{"compound": "TaHf7Mg3Na3N14", "space_group": "R3, rhombohedral", "method": "r2SCAN", "theoretical density [g/cm^3]": 9.14, "energy above the convex hull of competing phases [meV atom⁻¹]": 52, "atomization energy per atom [eV/atom]": 6.11}
{"compound": "InMn3C", "space_group": "Pm-3m, cubic", "method": "r2SCAN", "theoretical density [g/cm^3]": 7.10, "energy above the convex hull of competing phases [meV atom⁻¹]": -43, "atomization energy per atom [eV/atom]": 4.05, "density of states at the Fermi energy [per eV per atom]": 0.47}
{"compound": "In", "space_group": "R-3m, rhombohedral", "observed": "In (I4/mmm): density 7.2 g/cm³, cohesive energy 2.52 eV per atom (0 K)", "method": "r2SCAN", "theoretical density [g/cm^3]": 7.02, "atomization energy per atom [eV/atom]": 2.40, "density of states at the Fermi energy [per eV per atom]": 0.395}
{"compound": "Hg2Mn4Ba3As4", "space_group": "I4/mmm, tetragonal", "method": "r2SCAN", "theoretical density [g/cm^3]": 6.76, "energy above the convex hull of competing phases [meV atom⁻¹]": 26, "atomization energy per atom [eV/atom]": 3.29, "density of states at the Fermi energy [per eV per atom]": 0.29}
{"compound": "Fe2O3", "space_group": "I41/amd, tetragonal", "observed": "Fe2O3 (hexagonal, R-3c): density 5.25 g/cm³ (298 K)", "method": "r²SCAN+U", "theoretical density [g/cm^3]": 4.71, "energy above the convex hull of competing phases [meV atom⁻¹]": 98}
{"compound": "OsInO4", "space_group": "I41md, tetragonal", "method": "r2SCAN", "theoretical density [g/cm^3]": 8.63, "energy above the convex hull of competing phases [meV atom⁻¹]": 28, "atomization energy per atom [eV/atom]": 5.02}
{"compound": "ScMnMgO4", "space_group": "R-3m, rhombohedral", "method": "r²SCAN+U", "theoretical density [g/cm^3]": 3.94, "energy above the convex hull of competing phases [meV atom⁻¹]": 42}
{"compound": "GaSi5", "space_group": "R-3m", "method": "r2SCAN", "theoretical density [g/cm^3]": 2.89, "energy above the convex hull of competing phases [meV atom⁻¹]": 22, "atomization energy per atom [eV/atom]": 4.34, "density of states at the Fermi energy [per eV per atom]": 0.04}
{"compound": "MnTi4C3", "space_group": "P63/mmc, hexagonal", "method": "r2SCAN", "theoretical density [g/cm^3]": 4.87, "energy above the convex hull of competing phases [meV atom⁻¹]": 61, "atomization energy per atom [eV/atom]": 6.37, "density of states at the Fermi energy [per eV per atom]": 0.41}
{"compound": "LaSr2Si", "space_group": "Cmcm, orthorhombic", "method": "r2SCAN", "theoretical density [g/cm^3]": 3.50, "energy above the convex hull of competing phases [meV atom⁻¹]": 69, "atomization energy per atom [eV/atom]": 3.40, "density of states at the Fermi energy [per eV per atom]": 0.75}
{"compound": "GeS4", "space_group": "P-4", "method": "r²SCAN+rVV10", "theoretical density [g/cm^3]": 2.91, "energy above the convex hull of competing phases [meV atom⁻¹]": 125, "atomization energy per atom [eV/atom]": 3.39}
{"compound": "Au2Mo4Ca", "space_group": "Amm2, orthorhombic", "method": "r2SCAN", "theoretical density [g/cm^3]": 10.55, "energy above the convex hull of competing phases [meV atom⁻¹]": 309, "atomization energy per atom [eV/atom]": 4.51, "density of states at the Fermi energy [per eV per atom]": 0.57}
{"compound": "VNi3O5", "space_group": "P-1, triclinic", "method": "r²SCAN+U", "theoretical density [g/cm^3]": 5.70, "energy above the convex hull of competing phases [meV atom⁻¹]": 22}
{"compound": "IrAsO5", "space_group": "P-1, triclinic", "method": "r²SCAN+rVV10", "theoretical density [g/cm^3]": 8.30, "energy above the convex hull of competing phases [meV atom⁻¹]": 148, "atomization energy per atom [eV/atom]": 4.47, "density of states at the Fermi energy [per eV per atom]": 0.17}
{"compound": "YMn2Co2Ga2Ge2", "space_group": "I4mm", "method": "r2SCAN", "theoretical density [g/cm^3]": 7.22, "energy above the convex hull of competing phases [meV atom⁻¹]": 66, "atomization energy per atom [eV/atom]": 4.08, "density of states at the Fermi energy [per eV per atom]": 0.40}
{"compound": "Sn2Au7C", "space_group": "P-3, trigonal", "method": "r2SCAN", "theoretical density [g/cm^3]": 13.39, "energy above the convex hull of competing phases [meV atom⁻¹]": 288, "atomization energy per atom [eV/atom]": 3.57, "density of states at the Fermi energy [per eV per atom]": 0.25}
{"compound": "ZrCa2O3", "space_group": "P1, triclinic", "method": "r2SCAN", "theoretical density [g/cm^3]": 4.21, "energy above the convex hull of competing phases [meV atom⁻¹]": 83, "atomization energy per atom [eV/atom]": 6.10, "density of states at the Fermi energy [per eV per atom]": 0.08}
{"compound": "NbNa2Se3", "space_group": "P-31m, trigonal", "method": "r²SCAN+rVV10", "theoretical density [g/cm^3]": 4.60, "energy above the convex hull of competing phases [meV atom⁻¹]": 73, "atomization energy per atom [eV/atom]": 3.96, "density of states at the Fermi energy [per eV per atom]": 0.12}
{"compound": "ZnSeF6", "space_group": "P-1", "method": "r²SCAN+rVV10", "theoretical density [g/cm^3]": 3.68, "energy above the convex hull of competing phases [meV atom⁻¹]": 47, "atomization energy per atom [eV/atom]": 3.29}
{"compound": "ScFe2Al4", "space_group": "I4/mmm", "method": "revTPSS", "theoretical density [g/cm^3]": 4.36, "density of states at the Fermi energy [per eV per atom]": 0.61}
{"compound": "ScCuLi2N2", "space_group": "P-4m2, tetragonal", "method": "PBEsol", "theoretical density [g/cm^3]": 4.07, "energy above the convex hull of competing phases [meV atom⁻¹]": 317}
{"compound": "Re4La2SrO12", "space_group": "Pmm2, orthorhombic", "method": "HSE06", "theoretical density [g/cm^3]": 8.88, "energy above the convex hull of competing phases [meV atom⁻¹]": 99}
{"compound": "SnSiF", "space_group": "P-1, triclinic", "method": "r²SCAN+rVV10", "theoretical density [g/cm^3]": 4.18, "energy above the convex hull of competing phases [meV atom⁻¹]": 95, "atomization energy per atom [eV/atom]": 4.38, "density of states at the Fermi energy [per eV per atom]": 0.10}
{"compound": "Ga2Fe4O9", "space_group": "C2/m, monoclinic", "method": "r²SCAN+U", "theoretical density [g/cm^3]": 5.11}
{"compound": "AuNaF2", "space_group": "R-3m, rhombohedral", "method": "r2SCAN", "theoretical density [g/cm^3]": 7.17, "atomization energy per atom [eV/atom]": 3.45}
{"compound": "Ba4Lu2O10", "space_group": "C2/m, monoclinic", "method": "r2SCAN", "theoretical density [g/cm^3]": 6.84, "atomization energy per atom [eV/atom]": 5.41}
{"compound": "SnS7P2", "space_group": "P1, triclinic", "method": "r²SCAN+rVV10", "theoretical density [g/cm^3]": 2.90, "energy above the convex hull of competing phases [meV atom⁻¹]": 5, "atomization energy per atom [eV/atom]": 3.54}
{"compound": "MoNi2Se5", "space_group": "C2/m, monoclinic", "method": "r²SCAN+rVV10", "theoretical density [g/cm^3]": 6.77, "energy above the convex hull of competing phases [meV atom⁻¹]": 97, "atomization energy per atom [eV/atom]": 4.08, "density of states at the Fermi energy [per eV per atom]": 0.31}
{"compound": "RuMnTc3V3", "space_group": "P4mm, tetragonal", "method": "r²SCAN+rVV10", "theoretical density [g/cm^3]": 9.26, "energy above the convex hull of competing phases [meV atom⁻¹]": 22, "atomization energy per atom [eV/atom]": 5.96, "density of states at the Fermi energy [per eV per atom]": 0.61}
{"compound": "W2ScN5", "space_group": "R32, rhombohedral", "method": "r2SCAN", "theoretical density [g/cm^3]": 6.19, "energy above the convex hull of competing phases [meV atom⁻¹]": 254, "atomization energy per atom [eV/atom]": 6.13}
{"compound": "BaAs2O6", "space_group": "R3, rhombohedral", "method": "r2SCAN", "theoretical density [g/cm^3]": 5.28, "energy above the convex hull of competing phases [meV atom⁻¹]": 154, "atomization energy per atom [eV/atom]": 4.49}
{"compound": "PtBaO3", "space_group": "Pm-3m, cubic", "method": "r2SCAN", "theoretical density [g/cm^3]": 9.39, "atomization energy per atom [eV/atom]": 4.76, "density of states at the Fermi energy [per eV per atom]": 0.581}